When CsTlO2 (P63/mmc) is calculated with r²SCANh, the net magnetization is 0.00 μ_B/atom. We ran r2SCAN on Pd7Ge (Fm-3m) and found that its mean atomic volume is 14.8 Å³/atom. When ordered Hf0.5Ti0.5O2 (P21212) is calculated with r2SCAN, the maximum directional lattice thermal conductivity at 300 K from the Boltzmann transport equation with r2SCAN is 6.30 W/(m·K). When Ta2Ir6B (Fm-3m) is calculated with r2SCAN, the calculated VBM–CBM gap is 0.00 eV. We ran an optimally tuned hybrid with spin-orbit coupling on Sc2MoO6 (P321) and found that its calculated VBM–CBM gap is 3.90 eV. We ran r2SCAN on HfAu3 (Pmmn) and found that its heat of formation is -0.51 eV per atom. We ran r2SCAN on Hf3ZnN (Cmcm) and found that its heat of formation is -0.98 eV per atom. We ran r²SCAN+rVV10 on HgSiSb2 (I-42d) and found that its thermal-conductivity-weighted median phonon mean free path at 300 K from r2SCAN BTE calculations is 27.5 nm and its four-phonon scattering fraction for heat-carrying modes at 300 K from the Boltzmann transport equation with r2SCAN is 28.2 %. We ran r2SCAN on Ba2GaSn3 (P3m1) and found that its mean atomic volume is 34.0 Å³/atom. We ran r²SCAN+rVV10 on K3GdI6 (C2) (remark: without LO-TO splitting) and found that its top zone-centre optical mode is 140 cm⁻¹. When Sc2RuZn3 (R-3m) is calculated with phonons alone in r²SCAN, at 300 K, the electronic mean free path ℓ at T = 300 K calculated with r²SCAN is 4.9 nm. We ran r²SCAN's bands fitted to HSE06's (with spin-orbit coupling) on CdI2-type GeI2 (P-3m1) and found that its HSE06+SOC band gap of the bands used is 2.32 eV.